Calculated properties

Calculations on a neutral vacant La site in SrLa$_2$AlO [P4/mmm] (30-atom supercell, elemental reference states) with MS-B86bl (remark: doubtful: it includes the strain energy of another functional's geometry) yield a formation energy of 0.83 eV.
With HSE06, we obtain for the (001) facet of CdS [P4$_2$/mnm] (thickness t = 10.4 Å) a mean distance to the nearest neighbour of 2.476 Å, a distance between the film's outermost nuclei of 8.629 Å and a shortest distance between two atoms of 2.441 Å.
With r2SCAN+D3(BJ), we obtain for a sheet of CrS2 [R3m] (4 layers) a hole mass (harmonic mean over directions) of 1.692 m_e.
With DD-PBE0, we obtain for a neutral vacant Al site (site 1 of 7) in Al$_7$P$_5$As$_2$ [Cm] (42-atom host supercell) a net spin moment of the cell of 3 μB and a largest spin moment on one atom of 0.262 μB.
With r2SCAN+SOC, we obtain for the (100) facet of Tc$_2$P$_3$ [C2/m] (thickness t = 5.1 Å) (remark: doubtful: it includes the strain energy of another functional's geometry) a surface energy of 1.11 J/m².
With MACE-MPA-0 (machine-learned potential), we obtain for CaPdO$_3$ [Cmcm] a volume of 11.6 Å³ per atom.
With r2SCAN, we obtain for a neutral vacant Zn site in Y$_4$ZnSe$_3$ [Pm$\bar{3}$m] (32-atom host supercell) a mean outward shift of the defect site's first shell of neighbours of 0.088 Å and a largest shift of a host atom of 0.088 Å.
With r2SCAN+D3(BJ), we obtain for a Cl substitutional on S (site 3 of 3) in TaMo$_3$S$_6$Se$_2$ [P$\bar{6}$m2] (1 out of 18) a lattice constant a of 3.246 Å, a lattice constant c of 24.82 Å, a mean distance from the doped site to its 3 nearest neighbours of 2.514 Å and a change in volume per atom of -0.028 %.
Calculations on a neutral Pt interstitial in Sr2PtH4 [I4/mmm] (35-atom cell) with HSE06 yield a calculated widest gap near the Fermi level of 1.424 eV and a calculated gap between filled and empty levels of 0.000 eV.
With LDA, we obtain for SrRh$_2$ [P6$_3$/mmc] a density of states within about 0.4 eV of the Fermi level of 1.073 states/eV per atom.
Calculations on PdCuZnAl [F-43m] with PET-OMat-S (machine-learned potential) yield a bulk modulus of 132 GPa.
With PBEsol, we obtain for ScHf$_3$Zn$_8$ [P3m1] a density of states within about 0.4 eV of the Fermi level of 0.873 states/eV per atom.